Calculated properties

formula & symmetry & case & functional & minimum optical phonon frequency ω_min at the Γ point (imaginary modes negative) [cm^-1] \\
\hline
Hf-Ti-V-Mn compound HfTi2V6Mn3 & Immm & -3.6% biaxial strain in the (001) plane & r²SCAN & 138.2 \\